{"compound": "monoclinic BiScO₄", "space_group": "P2/c", "system": "Mg dopant on a Sc site", "method": "derived from HSE06, and from the study of a defect (r2SCAN, against HSE06's band edges)", "depth of the dopant acceptor level from the nearest band edge [eV]": 1.06}
{"compound": "MgBeSn2P4", "space_group": "I-4", "system": "Ga on Sn's site", "method": "derived from HSE06, and from the study of a defect (r2SCAN, against HSE06's band edges, with one trapped carrier's self-interaction removed)", "depth of the dopant acceptor level from the nearest band edge [eV]": 0.16}
{"compound": "rhombohedral ScRhO₃", "space_group": "R32", "system": "Mg dopant on a Sc site", "method": "derived from HSE06 and from a hydrogen-like model (on r2SCAN's band mass)", "depth of the dopant acceptor level from the nearest band edge [eV]": 0.13}
{"compound": "Ba2CaH6", "space_group": "Pnma", "system": "Cs on Ba's site", "method": "derived from HSE06, and from the study of a defect (r2SCAN+rVV10, against HSE06's band edges)", "depth of the dopant acceptor level from the nearest band edge [eV]": 1.75}